According to PBEsol ΔSCF on r²SCAN geometries, the Al_La–V_O pair in hexagonal La2O3 [P-3m1, trigonal] (charge +2, on the O site with 6 La at 2.73 Å and the O site with 4 La at 2.37 to 2.45 Å, atom: O with 1 Al at 1.80 Å and 3 La at 2.45 to 3.00 Å, 1.8 Å from the defect) (remark: such values missed their lab check) has an O 1s BE shift referenced to the same crystallographic site in the pristine host of 0.44 eV and an O 1s XPS chemical shift vs. the mean of all oxygen sites in the defect-free crystal of 0.56 eV.
At the r²SCAN on HSE06 geometries level, Ti on Zr's site next to a vacancy of O in monoclinic ZrO2 [P21/c] (charge +1, spin 1/2, on the O site with 3 Zr at a mean 2.09 Å, about C1 symmetry, nucleus: O with 1 Ti at 1.95 Å and 2 Zr at 2.11 to 2.17 Å, 1.95 Å from the atom with the most spin) (remark: in a test radical the isotropic part was over 25% off the all-electron value) shows an isotropic ¹⁷O hyperfine constant A_iso of 4.97 MHz and an anisotropic ¹⁷O hyperfine coupling constant b (A∥ = a + 2b) of -1.78 MHz.
According to BEEF-vdW on rev-vdW-DF2 geometries, an ordered monolayer of the phosphonic acid C11H25O3P (R-PO(OH)2 → RPO3H* + ½ H2, R = undecyl) on bare Ir(111) substrate (remark: not checked against measurements; a thicker slab probably binds a little more strongly; a small difference, which magnifies errors) has a differential reaction energy per molecule from 3.93 to 4.49 molecules/nm² (negative = favorable) of -1.7 eV and a differential reaction energy per molecule from 4.49 to 5.24 molecules/nm² (negative = favorable) of 1.2 eV.
At the B3LYP-D4/C-PCM with 12 explicit outer waters level, [Sn(C2H8N2)(OH)]⁺ dissolved in water (trigonal pyramidal, singlet, ligand bound by 2 amine N; ligand, in any protonation state: ethylenediamine) shows a ⟨r(Sn–N_amine)⟩ of 2.353 Å, an average Sn–OH bond length of 2.107 Å, a number of hydrogen bonds accepted from the solute by outer-shell water molecules of 4 and a H-bond count with outer waters (solute as acceptor) of 2.
At the rev-vdW-DF2 level, the band of the Si-H stretch of SiH2 bonded to C and Si (2 modes per cell) at the reacting site after the step SiH3CH3(g) → SiH2CH3* + H* (at the two atoms of one dimer (bare Si and bare Si)) on clean Si0.25Ge0.75(001) (2 × 1) (cell area 2.5 nm²) (remark: the product may have lower forms) shows an average length of the bonds undergoing the stretching vibration of 1.501 Å.
At the DFT (r2SCAN) level, an H atom (of a hydroxyl; nearest O at 0.987 and 1.62 Å; its O has Ga at 1.85 Å (which has 4 O), Ga at 2.09 Å (5 O)) at interstitial H (charge +1; as a hydroxyl; nearest metals Ga at 2.3 Å, Ga at 2.4 Å, Ga at 2.6 Å, Zn at 2.6 Å and Zn at 3.0 Å) in amorphous GaZnO_x (Ga/Zn = 2/1) (remark: such values missed their lab check, which had only other elements; a learned potential made the glass) shows a nuclear quadrupole coupling constant C_Q of ²H of 0.219 MHz and a quadrupole asymmetry parameter η of 0.14.
According to PBEsol on HSE06 geometries, Tc on Sn's site in rutile SnO2 [P42/mnm] (charge +1, spin 1, about C2h symmetry, nucleus: O with 1 Tc at 1.95 Å and 2 Sn at 2.14 Å, 1.95 Å from the atom with the most spin, mean of 2 alike) has an isotropic ¹⁷O hyperfine constant A_iso of 2.14 MHz, an anisotropic ¹⁷O hyperfine coupling constant b (A∥ = a + 2b) of -2.61 MHz, an oxygen-17 quadrupole coupling constant (QCC) of 3.25 MHz and a net spin within the atom's Voronoi cell of 0.015 electrons.
According to r²SCAN on r²SCAN+rVV10 geometries, a Ga atom (in C4H10GaO3; bonded to O and C, and to 2 O of the surface) of the adsorbed product of the step O-GaEt2* + O3 → O-GaEt(OOOEt)* (earlier: GaEt3 binds at O-H and loses Et as C2H6) on hydroxylated α-cristobalite SiO2(101) (single silanols, 4.9 OH/nm²) (adsorbed at an areal density of 0.61/nm²) (remark: the product may have lower forms) has a ground-state Bader charge of Ga of 1.66 e, a Bader charge on Ga in the core-hole state, including the charge of the hole of 2.00 e and an increase in the adsorbate's Bader electron population with the core hole (an overestimate of the charge transfer) of 0.23.
According to HSE06-D3(BJ) on r²SCAN+rVV10 geometries, a bilayer of MoSiGeN4 (N-Si-N-Mo-N-Ge-N from the bottom) on WSi2N4 sliding from AbBcBbA BaAcAaB to AbBcBbA CbBaBbC stacking (site order bottom to top, uppercase = anion, coherently strained layers) (remark: not checked against measurements) has an electrostatic potential step change (top − bottom, in vacuum) of -0.9 mV and a switchable 2D polarization (half the absolute change in out-of-plane dipole moment per unit area) of 0.004 pC/m.
At the LAK ΔSCF on r²SCAN geometries level, a Ga atom (with a share of the trapped electrons; neighbours O at 1.87, 1.91 and 1.93 Å; nearest metal In at 2.93 Å; 1.49 Å from the defect) at an O vacancy (charge 0; the missing O was bonded to 1 In and 2 Ga; nearest metals Ga at 1.5 Å, In at 2.1 Å, Ga at 2.1 Å, In at 3.0 Å and In at 3.5 Å) in amorphous InGaO_x (In/Ga = 2/1) (remark: not checked against measurements; a learned potential made the glass) shows a Ga 2p binding energy relative to the average for gallium in the defect-free film of -0.62 eV.
At the RPBE//rev-vdW-DF2 level, Ni(CO)4 adsorbed on the Si-terminated NiSi2(111) surface precovered with 15.6 Si atoms/nm² (surface cell area 1.15 nm²) (remark: the same calculation in rev-vdW-DF2 missed its lab check on clean surfaces) shows a chemisorption or physisorption energy (negative if bound) of 0.18 eV and an adsorption energy difference from the bare surface (positive if weaker) of -0.02 eV.
At the LAK on r²SCAN geometries level, a Ga atom (neighbours O at 1.87, 1.93, 1.96 and 1.96 Å; H at 1.73 Å; nearest metal Ga at 3.03 Å; 1.72 Å from the defect) at interstitial H (charge -1; as H on metal; nearest metals Ga at 1.7 Å, In at 2.3 Å, Ga at 2.9 Å, Ga at 3.2 Å and In at 3.3 Å) in amorphous InGaO_x (In/Ga = 3/1) (remark: such values missed their lab check; a learned potential made the glass; usually not the lowest form at this charge) shows a ⁷¹Ga QCC (C_Q) of 25.3 MHz and a quadrupole asymmetry parameter η of 0.24.